Relaxed structures from a DFT study of these cases:
- an O vacancy with added H and F near the interface of monoclinic HfO2(001) on amorphous SiO2
- an O vacancy near the interface of monoclinic HfO2(001) on amorphous SiO2

They can include metastable forms and reference structures, such as a clean host or a free molecule. Learned potentials proposed many of the starting structures, and made any amorphous part.

A periodic cell (FHHf50O177Si39, charge -1, net moment 1 μB), relaxed in r2SCAN:
268
Lattice="11.4649 0 0 0.1224 11.5557 0 0 0 26.6217" pbc="T T T"
O 0.53 4.087 0.048
O 10.492 1.841 0.099
O 2.876 8.653 0.092
O 7.936 8.843 0.11
O 3.452 11.33 0.081
O 1.173 6.735 0.207
O 6.165 4.176 0.296
O 2.783 2.306 0.512
O 9.641 5.301 0.52
O 0.584 9.319 0.518
O 7.447 0.25 0.64
Hf 5.67 11.41 0.712
O 5.455 7.019 0.763
Hf 3.543 6.789 0.967
Hf 9.994 9.022 0.985
Hf 0.782 2.24 1.219
Hf 7.768 4.494 1.246
Hf 9.127 0.788 1.409
Hf 4.742 3.203 1.388
Hf 0.14 5.589 1.587
Hf 2.415 10.11 1.553
O 3.622 4.902 1.741
Hf 6.831 7.986 1.683
O 1.197 0.32 1.764
O 8.315 2.687 1.798
O 5.87 9.727 1.889
O 10.637 7.359 1.996
O 5.488 1.453 2.36
O 10.143 10.692 2.403
O 0.928 3.779 2.537
O 7.762 6.169 2.463
O 3.307 8.366 2.566
O 10.822 1.756 2.73
O 8.624 8.675 2.722
O 6.307 4.025 2.82
O 1.7 6.285 2.807
O 3.886 10.981 2.754
O 3.57 2.867 3.231
O 10.349 5.13 3.231
O 8.168 0.571 3.301
O 1.272 9.752 3.277
O 5.909 7.59 3.503
Hf 0.227 0.017 3.657
Hf 7.165 2.307 3.696
Hf 2.639 4.63 3.698
Hf 9.512 6.982 3.719
Hf 4.857 9.361 3.751
Hf 3.997 1.064 4.03
Hf 1.797 7.942 4.138
Hf 8.685 10.304 4.11
Hf 10.879 3.362 4.155
Hf 6.34 5.692 4.181
O 1.958 0.805 4.386
O 6.671 10.049 4.446
O 8.873 3.072 4.479
O 4.342 5.402 4.464
O 11.25 7.574 4.551
O 5.894 1.321 5.033
O 10.575 10.561 5.046
O 1.337 3.647 5.088
O 8.247 5.937 5.114
O 3.677 8.258 5.158
O 11.169 1.479 5.319
O 4.39 10.738 5.338
O 6.625 3.79 5.386
O 2.091 6.093 5.404
O 8.973 8.394 5.367
O 3.622 2.048 5.9
O 1.393 8.971 5.928
O 10.525 4.379 5.959
O 8.306 11.264 5.951
O 5.982 6.582 6.055
Hf 1.615 1.748 6.276
Hf 10.874 8.634 6.346
Hf 6.298 10.96 6.307
Hf 8.504 4.059 6.356
Hf 3.952 6.362 6.385
Hf 9.929 0.426 6.718
Hf 5.346 2.751 6.725
Hf 0.804 5.077 6.786
Hf 7.726 7.345 6.797
Hf 3.141 9.659 6.753
O 2.156 11.447 7.01
O 8.943 2.213 7.065
O 4.395 4.536 7.126
O 6.72 9.109 7.071
O 11.347 6.874 7.217
O 10.917 10.278 7.648
O 6.247 1.048 7.656
O 1.689 3.358 7.691
O 8.611 5.652 7.765
O 4.038 7.957 7.762
O 0.131 1.306 7.911
O 4.817 10.529 7.927
O 7.04 3.634 8.01
O 2.483 5.921 8.04
O 9.377 8.204 8.025
O 4.324 2.445 8.537
O 2.062 9.318 8.528
O 8.901 0.112 8.553
O 11.209 4.737 8.59
O 6.702 7.036 8.685
Hf 7.939 1.895 8.92
Hf 5.687 8.809 8.943
Hf 1.138 11.14 8.86
Hf 3.366 4.218 8.984
Hf 10.265 6.524 9.068
Hf 4.781 0.622 9.311
Hf 0.206 2.918 9.343
Hf 9.404 9.83 9.367
Hf 7.13 5.207 9.462
Hf 2.537 7.561 9.482
O 2.769 0.292 9.61
O 9.663 2.591 9.707
O 7.421 9.56 9.67
O 5.126 4.888 9.866
O 0.571 7.079 9.918
O 11.319 10.114 10.198
O 6.676 0.87 10.264
O 2.068 3.188 10.28
O 8.998 5.429 10.4
O 4.479 7.747 10.392
O 0.516 0.983 10.49
O 5.165 10.241 10.514
O 7.387 3.319 10.604
O 2.876 5.608 10.66
O 9.741 7.929 10.713
O 4.392 1.627 11.077
O 2.141 8.769 11.148
O 11.292 3.942 11.19
O 8.999 10.922 11.187
Hf 2.384 1.209 11.489
O 6.744 6.094 11.516
Hf 9.255 3.623 11.561
Hf 7.047 10.419 11.602
Hf 4.747 5.879 11.673
Hf 0.17 8.186 11.733
Hf 10.844 11.41 11.777
Hf 6.224 2.151 11.936
Hf 3.928 9.435 11.946
Hf 1.576 4.575 12.032
F 9.959 1.757 12.172
O 7.56 8.71 12.325
O 3.046 11.118 12.276
Hf 8.453 7.002 12.354
O 5.095 3.88 12.58
O 1.487 6.81 12.629
O 11.072 9.751 12.747
O 2.583 2.88 12.789
O 6.737 0.458 12.899
O 4.051 7.604 12.978
O 0.701 0.622 13.117
O 7.89 2.796 13.118
O 9.322 4.943 13.07
O 10.515 7.027 13.17
O 5.429 10.216 13.169
O 3.298 5.318 13.32
O 4.841 1.667 13.631
Si 4.005 3.107 13.573
O 0.45 4.695 13.644
Si 2.761 6.824 13.623
Si 10.585 5.536 13.925
Si 5.422 0.073 14.099
O 1.716 9.803 14.235
O 8.081 6.93 14.344
Si 8.711 2.103 14.407
Si 0.949 11.275 14.444
H 10.023 2.784 14.528
O 4.243 11.204 15.041
O 3.669 3.434 15.085
O 2.394 7.398 15.095
O 10.947 11.016 15.134
O 6.418 0.352 15.391
O 10.405 5.38 15.53
O 9.165 9.023 15.529
O 1.725 0.44 15.596
Si 1.791 8.841 15.554
Si 8.265 7.674 15.743
O 7.985 2.343 15.866
O 0.281 8.726 16.112
Si 10.486 9.766 16.065
Si 3.156 11.208 16.181
O 6.82 8.015 16.367
Si 6.721 1.513 16.462
Si 4.266 3.555 16.56
O 2.728 9.67 16.587
O 5.561 2.619 16.701
O 4.564 5.131 16.747
O 8.947 6.825 16.98
Si 10.2 5.817 17.069
O 3.501 0.42 17.521
O 10.187 10.321 17.547
O 3.125 3.068 17.599
O 11.527 6.577 17.594
O 4.572 7.695 17.556
Si 6.051 8.354 17.727
O 7.015 0.84 17.909
Si 4.13 6.175 17.899
O 6.151 9.946 17.893
O 2.556 6.094 18.146
O 9.982 4.64 18.204
Si 2.948 1.669 18.386
O 1.392 1.439 18.738
Si 1.124 6.404 18.786
Si 6.877 11.069 18.801
O 6.623 7.713 19.126
Si 9.932 10.556 19.112
O 4.938 5.689 19.215
O 8.33 10.605 19.387
O 10.542 0.365 19.564
O 1.241 7.751 19.65
O 3.879 1.747 19.699
Si 10.68 4.368 19.67
O 0.613 5.19 19.724
Si 0.263 1.401 19.896
O 11.004 2.828 19.969
Si 6.108 6.462 20.009
O 10.632 9.366 19.973
O 5.811 11.309 19.996
O 7.349 5.483 20.293
Si 0.629 8.934 20.529
O 1.703 10.16 20.495
Si 4.705 0.806 20.715
O 9.758 4.855 20.912
O 1.032 1.006 21.291
O 5.436 6.856 21.447
O 5.744 1.75 21.506
Si 8.289 5.028 21.525
O 3.554 0.053 21.611
Si 2.085 11.263 21.638
O 5.183 4.235 21.976
O 7.702 3.609 22.111
O 0.488 8.468 22.079
Si 6.198 3.029 22.354
Si 5.011 5.745 22.547
O 8.275 6.203 22.669
O 3.526 5.873 23.111
O 1.644 10.605 23.074
Si 0.692 9.314 23.44
O 5.985 5.872 23.835
O 6.05 2.505 23.89
Si 7.388 6.625 23.978
O 10.718 9.777 23.986
O 7.121 8.19 24.25
O 10.136 0.693 24.327
O 11.236 2.987 24.41
O 1.708 4.688 24.36
O 8.246 10.453 24.52
O 3.53 1.451 24.585
Si 3.214 5.199 24.563
O 1.311 8.386 24.605
O 10.707 5.505 24.751
Si 9.781 10.774 24.82
Si 4.807 2.451 24.902
O 4.141 3.913 24.929
Si 0.33 4.362 25.061
Si 11.094 1.612 25.203
O 8.143 6.034 25.291
Si 7.256 9.428 25.308
O 1.13 1.074 25.664
O 3.446 6.242 25.716
O 5.92 10.199 25.735
Si 9.682 6.22 25.773
Si 2.764 1.103 25.976
O 10.136 7.727 26.007
Si 1.375 8.22 26.205
O 5.222 1.844 26.367
O 9.963 10.778 26.435

A periodic cell (FHHf50O177Si39), relaxed in r2SCAN:
268
Lattice="11.4649 0 0 0.1224 11.5557 0 0 0 26.6217" pbc="T T T"
O 10.497 1.837 0.1
O 0.534 4.088 0.052
O 2.885 8.653 0.089
O 7.945 8.833 0.101
O 3.46 11.33 0.083
O 1.182 6.74 0.205
O 6.182 4.172 0.301
O 2.796 2.308 0.516
O 9.655 5.31 0.522
O 0.597 9.326 0.521
O 7.461 0.246 0.657
Hf 5.684 11.406 0.705
O 5.463 7.017 0.775
Hf 3.549 6.793 0.965
Hf 10.005 9.03 0.977
Hf 0.793 2.253 1.216
Hf 7.784 4.501 1.247
Hf 9.14 0.798 1.412
Hf 4.758 3.204 1.389
Hf 2.43 10.118 1.547
Hf 0.154 5.6 1.585
O 3.637 4.903 1.742
Hf 6.845 7.989 1.678
O 1.208 0.33 1.763
O 8.328 2.696 1.808
O 5.886 9.731 1.892
O 10.647 7.367 1.994
O 5.513 1.466 2.38
O 10.159 10.707 2.402
O 0.946 3.793 2.537
O 7.782 6.179 2.468
O 3.325 8.383 2.567
O 10.839 1.776 2.733
O 8.637 8.693 2.718
O 6.325 4.042 2.828
O 1.724 6.303 2.798
O 3.905 10.998 2.755
O 3.592 2.879 3.239
O 8.196 0.593 3.325
O 10.379 5.151 3.253
O 1.29 9.77 3.277
O 5.936 7.607 3.512
Hf 0.245 0.032 3.645
Hf 7.187 2.326 3.704
Hf 2.664 4.644 3.687
Hf 9.526 6.999 3.714
Hf 4.878 9.376 3.747
Hf 4.03 1.076 4.031
Hf 1.816 7.962 4.126
Hf 8.698 10.315 4.106
Hf 10.898 3.378 4.157
Hf 6.363 5.707 4.181
O 1.983 0.828 4.382
O 8.893 3.11 4.482
O 4.361 5.428 4.465
O 11.267 7.608 4.54
O 6.686 10.079 4.452
O 10.59 10.579 5.04
O 5.928 1.335 5.064
O 1.358 3.674 5.087
O 8.268 5.953 5.125
O 3.697 8.279 5.159
O 11.187 1.493 5.313
O 4.408 10.759 5.34
O 6.642 3.811 5.4
O 2.109 6.125 5.398
O 8.981 8.414 5.358
O 3.657 2.067 5.912
O 1.412 9.002 5.922
O 10.552 4.364 6.008
O 8.332 11.239 5.988
O 6 6.608 6.059
Hf 1.648 1.775 6.247
Hf 10.887 8.684 6.318
Hf 6.319 10.991 6.312
Hf 8.522 4.066 6.371
Hf 3.975 6.396 6.372
Hf 9.943 0.458 6.703
Hf 5.385 2.771 6.743
Hf 3.156 9.691 6.738
Hf 0.826 5.134 6.769
Hf 7.74 7.372 6.787
O 8.888 2.186 7.03
O 2.181 11.482 7.013
O 4.418 4.561 7.12
O 6.727 9.136 7.083
O 11.346 6.915 7.189
O 10.94 10.312 7.642
O 6.284 1.063 7.712
O 1.728 3.4 7.678
O 8.631 5.68 7.774
O 4.049 8 7.766
O 0.162 1.353 7.889
O 4.825 10.567 7.936
O 7.056 3.656 8.037
O 2.51 5.976 8.027
O 9.382 8.245 8.009
O 2.072 9.365 8.523
O 8.99 0.178 8.616
O 4.349 2.477 8.563
O 11.35 4.861 8.646
O 6.705 7.082 8.685
Hf 1.143 11.176 8.842
Hf 5.695 8.846 8.939
Hf 7.997 1.901 8.968
Hf 3.401 4.269 8.963
Hf 10.285 6.589 9.042
Hf 4.798 0.643 9.312
Hf 0.304 2.968 9.256
O 9.71 2.921 9.431
Hf 7.148 5.253 9.44
Hf 9.418 9.845 9.367
Hf 2.531 7.607 9.456
O 2.778 0.323 9.641
O 7.415 9.62 9.694
O 5.118 4.972 9.856
O 0.561 7.216 9.909
O 11.316 10.218 10.196
O 6.675 0.849 10.328
O 2.148 3.223 10.287
O 8.988 5.566 10.415
O 4.463 7.781 10.408
O 0.511 1.09 10.47
O 5.163 10.268 10.527
O 7.345 3.443 10.64
O 2.846 5.671 10.643
O 9.731 8.03 10.701
O 4.448 1.637 11.119
O 2.141 8.872 11.136
O 11.38 3.851 11.195
O 8.996 10.874 11.187
Hf 9.415 3.63 11.334
Hf 2.394 1.259 11.474
O 6.719 6.135 11.518
Hf 4.73 5.968 11.632
Hf 7.095 10.486 11.615
Hf 10.65 0.045 11.713
Hf 0.143 8.297 11.731
Hf 6.297 2.21 11.871
Hf 3.879 9.51 11.917
Hf 1.641 4.608 12.038
Hf 8.409 7.045 12.284
O 7.484 8.739 12.324
O 3.027 11.192 12.347
O 5.092 3.865 12.541
O 1.458 6.907 12.623
O 10.987 9.876 12.691
O 2.608 2.895 12.826
O 4.022 7.752 13.022
O 0.599 0.654 13.112
O 7.346 0.693 13.096
O 9.299 4.699 13.106
O 10.425 6.922 13.071
O 5.51 10.555 13.103
O 3.315 5.423 13.276
Si 4.059 3.082 13.554
O 7.489 3.08 13.603
H 8.054 3.914 13.647
O 0.462 4.723 13.604
Si 2.737 6.915 13.609
O 4.846 1.594 13.658
F 9.742 1.632 13.887
Si 10.542 5.466 13.889
Si 8.177 1.659 14.107
O 1.542 9.771 14.234
Si 5.015 0.039 14.286
O 8.01 6.832 14.275
Si 0.735 11.23 14.403
O 3.853 10.973 14.998
O 3.817 3.473 15.064
O 2.321 7.398 15.101
O 10.739 10.948 15.099
O 8.927 9.008 15.449
O 6.004 0.207 15.549
O 10.368 5.311 15.496
Si 1.567 8.773 15.531
O 1.456 0.397 15.619
O 8.041 1.62 15.71
Si 8.144 7.589 15.681
O 11.487 8.57 15.941
Si 10.283 9.676 15.996
Si 2.831 11.123 16.228
O 6.694 7.861 16.335
Si 6.65 1.326 16.513
Si 4.418 3.57 16.546
O 5.778 2.687 16.629
O 2.367 9.617 16.673
O 4.648 5.145 16.778
O 8.913 6.797 16.901
Si 10.165 5.788 17.03
O 3.385 0.362 17.447
O 10.056 10.156 17.511
O 3.292 3.013 17.557
O 11.488 6.545 17.574
O 4.499 7.689 17.624
Si 6.02 8.262 17.735
Si 4.093 6.146 17.926
O 6.214 9.845 17.914
O 6.919 0.755 17.986
O 2.511 6.006 18.085
O 9.927 4.613 18.162
Si 2.976 1.647 18.352
O 1.412 1.546 18.702
Si 1.094 6.335 18.759
Si 6.875 10.959 18.879
O 6.621 7.598 19.104
Si 9.936 10.477 19.079
O 4.853 5.654 19.266
O 10.607 0.288 19.397
O 8.351 10.575 19.444
O 3.937 1.629 19.634
Si 10.627 4.314 19.628
O 1.238 7.664 19.649
O 0.58 5.101 19.667
Si 0.251 1.376 19.821
O 10.908 2.76 19.912
O 10.656 9.312 19.948
Si 6.078 6.384 20.023
O 5.801 11.173 20.066
O 7.303 5.382 20.286
Si 0.645 8.869 20.519
O 1.724 10.093 20.474
Si 4.71 0.73 20.727
O 9.732 4.821 20.878
O 1.004 0.953 21.213
O 5.743 1.705 21.487
Si 8.27 4.973 21.517
O 5.453 6.815 21.466
O 3.525 0.036 21.613
Si 2.061 11.224 21.606
O 5.192 4.195 21.995
O 7.709 3.548 22.113
O 0.489 8.429 22.074
Si 6.201 2.977 22.352
Si 5.022 5.707 22.569
O 8.258 6.161 22.646
O 1.606 10.595 23.046
O 3.534 5.843 23.12
Si 0.676 9.293 23.428
O 6.053 2.45 23.885
O 5.993 5.846 23.856
Si 7.397 6.605 23.97
O 10.699 9.752 23.968
O 7.133 8.174 24.238
O 10.152 0.68 24.32
O 11.227 2.984 24.415
O 1.726 4.651 24.371
O 8.243 10.451 24.516
O 3.536 1.442 24.592
Si 3.227 5.175 24.576
O 1.313 8.391 24.604
O 10.732 5.513 24.751
Si 9.782 10.765 24.809
Si 4.819 2.431 24.907
O 4.168 3.899 24.942
Si 0.337 4.355 25.062
Si 11.097 1.606 25.203
O 8.167 6.029 25.279
Si 7.263 9.414 25.298
O 1.136 1.08 25.668
O 3.454 6.225 25.723
O 5.93 10.188 25.738
Si 9.701 6.224 25.77
Si 2.768 1.103 25.981
O 10.153 7.732 26.007
Si 1.382 8.226 26.203
O 5.237 1.834 26.376
O 9.969 10.774 26.425

A periodic cell (FHHf50O177Si39, charge +2), relaxed in r2SCAN:
268
Lattice="11.4649 0 0 0.1224 11.5557 0 0 0 26.6217" pbc="T T T"
O 0.534 4.095 0.039
O 10.479 1.861 0.097
O 2.884 8.656 0.085
O 7.937 8.852 0.101
O 3.435 11.332 0.081
O 1.188 6.742 0.213
O 6.138 4.168 0.293
O 2.775 2.306 0.506
O 9.643 5.309 0.527
O 0.588 9.322 0.507
O 7.442 0.275 0.615
Hf 5.674 11.412 0.649
O 5.477 7.015 0.736
Hf 3.564 6.792 0.908
Hf 9.995 9.029 0.959
Hf 0.774 2.249 1.201
Hf 7.75 4.51 1.22
Hf 9.12 0.801 1.384
Hf 4.71 3.202 1.361
Hf 2.403 10.112 1.533
Hf 0.13 5.594 1.564
O 3.602 4.92 1.746
Hf 6.827 8.009 1.659
O 1.181 0.326 1.771
O 8.3 2.708 1.808
O 5.848 9.743 1.882
O 10.633 7.37 2.002
O 5.468 1.471 2.363
O 10.129 10.709 2.406
O 0.909 3.788 2.535
O 7.75 6.182 2.458
O 3.287 8.366 2.562
O 10.81 1.765 2.735
O 8.614 8.689 2.715
O 6.292 4.047 2.815
O 1.656 6.285 2.834
O 3.849 10.983 2.772
O 3.534 2.868 3.222
O 10.319 5.127 3.229
O 8.133 0.573 3.276
O 1.245 9.75 3.272
O 5.887 7.595 3.488
Hf 0.21 0.015 3.633
Hf 7.138 2.31 3.659
Hf 2.62 4.636 3.673
Hf 9.495 6.983 3.687
Hf 4.833 9.363 3.723
Hf 3.975 1.071 4.003
Hf 10.857 3.369 4.131
Hf 6.319 5.707 4.149
Hf 1.771 7.946 4.106
Hf 8.671 10.321 4.076
O 1.935 0.809 4.403
O 8.854 3.043 4.516
O 4.321 5.409 4.475
O 6.657 10.045 4.455
O 11.225 7.575 4.565
O 5.863 1.328 5.036
O 1.304 3.648 5.1
O 8.22 5.94 5.12
O 10.549 10.557 5.054
O 3.647 8.257 5.155
O 11.144 1.48 5.338
O 4.37 10.736 5.34
O 6.597 3.798 5.38
O 2.059 6.088 5.422
O 8.943 8.403 5.366
O 3.595 2.066 5.902
O 1.366 8.987 5.925
O 8.284 11.335 5.924
O 10.498 4.407 5.955
O 5.96 6.616 6.051
Hf 1.595 1.756 6.254
Hf 8.485 4.077 6.32
Hf 10.853 8.648 6.311
Hf 6.284 10.986 6.264
Hf 3.931 6.375 6.351
Hf 9.908 0.434 6.692
Hf 5.317 2.77 6.688
Hf 3.113 9.668 6.716
Hf 0.777 5.069 6.761
Hf 7.702 7.369 6.76
O 2.131 11.46 7.032
O 4.37 4.552 7.141
O 6.732 9.153 7.107
O 8.996 2.268 7.166
O 11.317 6.868 7.231
O 6.229 1.078 7.666
O 1.654 3.374 7.721
O 10.884 10.303 7.655
O 8.58 5.678 7.787
O 4.017 7.977 7.766
O 4.79 10.549 7.922
O 0.102 1.318 7.956
O 7.017 3.657 7.982
O 2.451 5.934 8.043
O 9.359 8.225 8.018
O 8.822 0.098 8.531
O 4.29 2.453 8.543
O 2.028 9.319 8.517
O 11.117 4.693 8.631
O 6.666 7.062 8.683
Hf 1.106 11.132 8.845
Hf 7.895 1.883 8.87
Hf 5.675 8.837 8.917
Hf 3.327 4.225 8.953
Hf 10.248 6.54 9.011
Hf 4.712 0.615 9.26
Hf 9.389 9.843 9.331
Hf 0.18 2.891 9.354
Hf 7.073 5.232 9.388
Hf 2.527 7.566 9.417
O 2.72 0.291 9.644
O 7.416 9.538 9.756
O 5.103 4.925 9.859
O 0.552 7.073 9.892
O 9.627 2.426 9.957
O 11.293 10.083 10.203
O 6.611 0.84 10.268
O 2.005 3.189 10.306
O 4.447 7.75 10.392
O 0.461 0.971 10.549
O 7.306 3.333 10.514
O 8.949 5.437 10.46
O 5.143 10.246 10.503
O 2.849 5.606 10.648
O 9.693 7.926 10.704
O 4.34 1.633 11.068
O 2.118 8.795 11.12
O 9 11.007 11.168
O 11.236 3.923 11.295
Hf 9.22 3.736 11.441
Hf 2.323 1.209 11.506
Hf 4.721 5.952 11.633
O 6.734 6.173 11.552
Hf 7.054 10.502 11.578
Hf 0.167 8.137 11.673
Hf 6.132 2.199 11.777
Hf 10.842 11.324 11.807
Hf 3.862 9.46 11.892
Hf 1.606 4.581 12.024
Hf 8.389 7.145 12.338
O 3.005 11.133 12.317
O 7.572 8.851 12.449
O 5.083 3.855 12.535
O 1.485 6.839 12.624
O 11.004 9.66 12.727
O 2.588 2.882 12.812
O 7.211 0.654 12.913
O 7.824 2.985 12.965
O 10.471 6.839 13.042
O 4.033 7.708 13.001
O 0.655 0.608 13.145
O 5.456 10.518 13.068
F 9.672 1.308 13.271
O 3.341 5.382 13.274
O 9.495 4.603 13.425
O 4.829 1.597 13.604
Si 4.024 3.097 13.558
Si 2.763 6.87 13.624
O 0.608 4.712 13.721
Si 8.163 1.632 13.782
H 8.733 4.51 14.013
Si 10.765 5.545 14.04
Si 5.03 0.037 14.248
O 8.121 6.803 14.321
O 1.615 9.821 14.277
Si 0.834 11.275 14.497
O 3.82 3.454 15.072
O 2.348 7.403 15.092
O 3.9 11.044 15.053
O 10.789 10.975 15.058
O 6.132 0.223 15.407
O 8.097 1.753 15.372
O 8.995 9.017 15.46
O 10.583 5.476 15.625
Si 1.635 8.794 15.553
O 1.515 0.428 15.724
Si 8.224 7.598 15.73
O 11.546 8.595 15.93
Si 10.349 9.708 15.993
Si 6.784 1.369 16.337
O 6.757 7.842 16.332
Si 2.906 11.142 16.316
O 5.89 2.713 16.491
Si 4.506 3.583 16.521
O 4.708 5.166 16.724
O 2.446 9.619 16.7
O 8.987 6.837 16.966
Si 10.284 5.9 17.171
O 3.465 0.362 17.536
O 10.166 10.248 17.483
O 3.435 3.013 17.566
O 4.575 7.706 17.615
O 0.101 6.692 17.738
Si 6.095 8.285 17.737
O 7.141 0.763 17.774
O 6.338 9.87 17.845
Si 4.181 6.155 17.908
O 2.598 6.015 18.102
O 10.048 4.681 18.24
Si 3.069 1.687 18.404
O 1.498 1.621 18.719
Si 7.01 11.024 18.763
Si 1.225 6.379 18.857
O 6.688 7.638 19.112
Si 10.055 10.526 19.066
O 4.987 5.637 19.208
O 10.729 0.322 19.427
O 8.46 10.638 19.39
O 4.007 1.714 19.696
Si 10.739 4.355 19.714
O 0.696 5.136 19.744
O 1.43 7.691 19.75
Si 0.362 1.421 19.863
O 10.779 9.321 19.875
O 5.91 11.296 19.909
O 11.004 2.796 19.973
Si 6.165 6.395 20.013
O 7.407 5.421 20.299
Si 0.748 8.914 20.528
O 1.815 10.142 20.485
Si 4.824 0.762 20.711
O 9.822 4.853 20.95
O 1.143 0.997 21.238
O 5.484 6.801 21.437
O 5.875 1.688 21.5
O 3.663 0.018 21.595
Si 8.342 5 21.554
Si 2.184 11.251 21.625
O 5.237 4.176 21.957
O 7.766 3.581 22.149
O 0.515 8.503 22.078
Si 6.264 2.986 22.359
Si 5.043 5.686 22.529
O 8.298 6.183 22.686
O 3.549 5.816 23.068
O 1.708 10.62 23.062
Si 0.736 9.344 23.435
O 5.996 5.825 23.833
O 6.057 2.47 23.892
Si 7.388 6.596 23.98
O 10.772 9.816 24
O 7.115 8.162 24.246
O 10.109 0.716 24.328
O 1.707 4.695 24.346
O 11.232 2.998 24.4
Si 3.222 5.18 24.529
O 8.266 10.425 24.499
O 3.519 1.436 24.574
O 1.335 8.392 24.596
O 10.706 5.514 24.75
Si 9.79 10.785 24.81
Si 4.801 2.433 24.883
O 4.135 3.893 24.931
Si 0.331 4.371 25.047
Si 11.077 1.63 25.193
O 8.132 6.023 25.314
Si 7.266 9.41 25.279
O 1.111 1.087 25.674
O 3.459 6.236 25.677
O 5.93 10.191 25.71
Si 9.678 6.218 25.769
Si 2.748 1.103 25.962
O 10.136 7.727 26.01
Si 1.383 8.223 26.19
O 5.207 1.831 26.359
O 9.957 10.792 26.434
